[r2SCAN with HSE06 band edges] tetragonal F6 Ho1 Na1 Rb2 (I4/m, tetragonal), Nd_Na defect: photoluminescence linewidth at room temperature for recombination of a valence-band hole with the defect in charge state +1 = 0.78 eV
[r2SCAN with HSE06 band edges] tetragonal Ge1 O4 Sn1 (I41md, tetragonal), v_Sn defect: emission linewidth at room temperature for electron capture by the +1 charge state = 0.56 eV
[r2SCAN with HSE06 band edges] La3ONS2 (C2/m), C on N's site: photoluminescence linewidth at room temperature for recombination of a valence-band hole with the defect in charge state -1 = 0.44 eV
[r2SCAN with HSE06 band edges] Si2(CN2)N2 (Aea2), interstitial Cu (remark: further charges may be stable): photoluminescence linewidth at room temperature for recombination of a valence-band hole with the defect in charge state -1 = 0.80 eV
[r2SCAN+rVV10 with HSE06 band edges] orthorhombic Ba5 S1 Se4 (Immm, orthorhombic), v_Ba defect, site at 0 0 0, multiplicity 2, Wyckoff letter a (remark: further charges may be stable): emission linewidth at room temperature for electron capture by the -1 charge state = 0.34 eV
[r2SCAN with HSE06 band edges] NaZnP (P4/nmm), interstitial Zn (remark: further charges may be stable): photoluminescence linewidth at room temperature for recombination of a valence-band hole with the defect in charge state 0 = 0.28 eV
[r2SCAN with HSE06 band edges] triclinic Ca2 H1 Na1 O9 Si3 (P-1, triclinic), Al_Si defect, Wyckoff site 2i, x = 0.15, y = 0.55, z = 0.78: emission linewidth at room temperature for electron capture by the 0 charge state = 1.03 eV
[r2SCAN with HSE06 band edges] Li4TaNb3O12 (R3), Cr on Li's site, site 3a at 0 0 0.5 (remark: further charges may be stable): emission linewidth at room temperature for electron capture by the +3 charge state = 0.67 eV